First-principles data

* TiTaRe2Mo4 (R-3m, #166): DFT-PBEsol volume 15 Å³ per atom
* BaAl2Te4 (Cccm, #66): WC (remark: doubtful: it includes the strain energy of another functional's geometry) formation enthalpy -0.9 eV/atom
* HfZr2WN4 (P2/m, #10): rMS-RPBEl density of states within about 0.2 eV of the Fermi energy 0.320 states/eV per atom
* LiSb3O4F2 (Amm2, #38): DFT-PBEsol (remark: doubtful) directional harmonic mean hole mass ⟨1/mh*⟩⁻¹ 2.301 m₀
* delafossite LuAgO2 (R-3m): DFT-PBEsol volume 15 Å³ per atom
* CaO2 (Cmcm, #63): DFT-PBEsol lowest optical phonon frequency at Γ (imaginary shown as negative) 27.36 1/cm
* Fr2Ag5AuS4 (C2/m, #12): BEEF-vdW volume 35 Å³ per atom
* Hf3NbNi2 (Fmm2, #42): DFT-PBEsol density of states within about 0.2 eV of the Fermi energy 0.920 states/eV per atom, Voigt–Reuss–Hill shear modulus 38.36 GPa, Hill-averaged Young's modulus 106.5 GPa, Hill-averaged Poisson ratio 0.388, isotropic aggregate VP 4.108 km s⁻¹, transverse elastic wave velocity in the polycrystal 1.760 km s⁻¹
* WPdNi2 (I-4m2, #119): EAM (force field) (remark: without LO-TO splitting) maximum zone-center phonon frequency (no LO-TO splitting) 254 1/cm
* 1T-ZrS2 (P-3m1, #164): vdW-DF3-opt2 volume 22 Å³ per atom
* HfNi4 (I4/m, #87), at the lattice parameters of TaNi4: rev-vdW-DF2 density of states within about 0.2 eV of the Fermi energy 1.025 states/eV per atom
* RbPt2Se3 (R-3m, #166), at the lattice parameters of CsPt2Se3: DFT-HSE06 calculated E_gap 1.8 eV